Computed values

Crystal & System & Functional & Remark & Result \\
\hline
β-Si3N4(0001) with 6.0 NH2 and 6.0 NH per nm² & reaction N-H* + N-Hf(NEtMe)3* → (N)2Hf(NEtMe)2* + HNEtMe (later ligand exchange; following N-H* + Hf(NEtMe)4 → N-Hf(NEtMe)3* + HNEtMe; the grafted Hf is bonded to one NH and one NH2 of the surface), 1.50 nm² cell & transition-state theory on RPBE//r2SCAN+rVV10 & r2SCAN+rVV10 missed its lab check on barriers & log10 of the rate coefficient for crossing the barrier, in s⁻¹, at 100 °C 1.6; log10 of the rate coefficient for crossing the barrier, in s⁻¹, at 200 °C 4.0; log10 of the rate coefficient for crossing the barrier, in s⁻¹, at 300 °C 5.5; log10 of the rate coefficient for crossing the barrier, in s⁻¹, at 400 °C 6.6 \\
otherwise clean InN(10$\bar{1}$0) surface & reaction Mg(C5H5)2(g) + NH2* → NH(MgC5H5)* + C5H6(g) (exchange with a surface group; the two bonds swap partners) at a surface In atom, H adsorbed on a neighbouring N atom, 1.61 nm² slab cell & transition-state theory on r2SCAN+rVV10 & not checked against measurements; a higher saddle may lie on the way; a lower path may exist; the saddle covers only a later part of the step; the surface rearranged as it relaxed & log₁₀ of the first-order rate constant for crossing the barrier from the start of the path, in s⁻¹, at 400 °C -4.3; log₁₀ of the first-order rate constant for crossing the barrier from the start of the path, in s⁻¹, at 550 °C -1.1; log₁₀ of the first-order rate constant for crossing the barrier from the start of the path, in s⁻¹, at 700 °C 1.1 \\
otherwise clean Ge(001)-2×1 at ε∥ = −1.5% & reaction Cl* + H* → HCl(g) (recombinative desorption) at the two atoms of one dimer (Ge-Cl and Ge-H), A = 2.48 nm² per surface cell & transition-state theory on RPBE//r2SCAN+rVV10 & r2SCAN+rVV10 missed its lab check on barriers; the products lie above the transition state & log10 of the rate coefficient for crossing the barrier, in s⁻¹, at 300 °C 1.1; log10 of the rate coefficient for crossing the barrier, in s⁻¹, at 400 °C 2.9; log10 of the rate coefficient for crossing the barrier, in s⁻¹, at 500 °C 4.2 \\
Si0.5Ge0.5(100), with OH on each dimer's Si and H on its Ge, on alternate sides of the row & etch step (*Ge)(*GeH)(*Si)Si(OH) + HF(g) + HF(g) → (*GeH)(*Si)SiF(OH) + *GeH + HF(g) (HF breaking the Si-Ge back bond, with a second HF as the proton's relay), at the Si that starts bonded to O at 1.66, Si at 2.36, Ge at 2.39 and Ge at 2.47 Å, whose 2.39 Å bond breaks, 1.22 nm² cell & transition-state theory on HSE06-D3(BJ)//r2SCAN+rVV10 & r2SCAN+rVV10 missed its lab check on barriers; one random arrangement of the alloy & log10 of the rate constant in s⁻¹ for reaction from the adsorbed state at 25 °C -15.8; log10 of the rate constant in s⁻¹ for reaction from the adsorbed state at 250 °C -3.5; log10 of the rate constant in s⁻¹ for reaction from the adsorbed state at 600 °C 3.1 \\
α-cristobalite SiO2(101) with 4.9 single silanols per nm² & reaction O-H* + SiMe3Cl → O-SiMe2Cl* + CH4 (first ligand exchange), 1.63 nm² cell & transition-state theory on HSE06-D3(BJ)//r2SCAN+rVV10 & r2SCAN+rVV10 missed its lab check on barriers; a lower path may exist; other bonds change too & log10 of the rate constant in s⁻¹ from the adsorbed state at 300 °C -4.4; log10 of the rate constant in s⁻¹ from the adsorbed state at 400 °C -2.0 \\
H/Si(001)-(2×1), H-covered everywhere but the reaction site & reaction Si3H8(g) → SiH(SiH3)2* + H* (dissociative adsorption) at the two atoms of one dimer (bare Si and bare Si), A = 2.36 nm² per surface cell & transition-state theory on rev-vdW-DF2//r2SCAN+rVV10 & r2SCAN+rVV10 missed its lab check on barriers & log10 of the rate constant in s⁻¹ from the adsorbed state at 800 °C 11.9; log10 of the rate constant in s⁻¹ from the adsorbed state at 1000 °C 12.1 \\
hydroxylated β-Ga$_{2}$O$_{3}$(010) with a terminal-OH coverage of 5.8 per nm² and a bridging-OH coverage of 5.8 per nm² & reaction O-GaMe2* → O-Ga(CH2)* + CH4 (hydrogen transfer between ligands; following O-H* + GaMe3 → O-GaMe2* + CH4; the grafted Ga is bonded to one O and one OH of the surface), A = 1.37 nm² per surface cell & transition-state theory on rev-vdW-DF2//r2SCAN+rVV10 & not checked against measurements; a lower path may exist; other bonds change too & log10 of the rate coefficient for crossing the barrier, in s⁻¹, at 100 °C -18.9; log10 of the rate coefficient for crossing the barrier, in s⁻¹, at 200 °C -12.1; log10 of the rate coefficient for crossing the barrier, in s⁻¹, at 300 °C -7.7; log10 of the rate coefficient for crossing the barrier, in s⁻¹, at 400 °C -4.6 \\
Au(111) with 0.9×10¹⁴ Br/cm² on its terrace & etch step *AuBr + *Br → AuBr2(g) (the Au is an adatom, and takes Br from the terrace), surface area of 1.16 nm² per cell & transition-state theory on r2SCAN+rVV10 & not checked against measurements; a higher saddle may lie on the way; the products lie above the transition state & log10 of the rate coefficient for barrier crossing in s⁻¹ at 25 °C 11.3; log10 of the rate coefficient for barrier crossing in s⁻¹ at 250 °C 11.7; log10 of the rate coefficient for barrier crossing in s⁻¹ at 600 °C 11.9 \\